r2SCAN+rVV10 predicts that CsK$_{2}$Cd$_{3}$Sb$_{3}$ [P6$_{3}$/mcm, hexagonal] has a formation enthalpy of -0.49 eV per atom.
r2SCAN+U gives MgVO$_{3}$ [C2/m, monoclinic] a formation enthalpy of -2.70 eV per atom.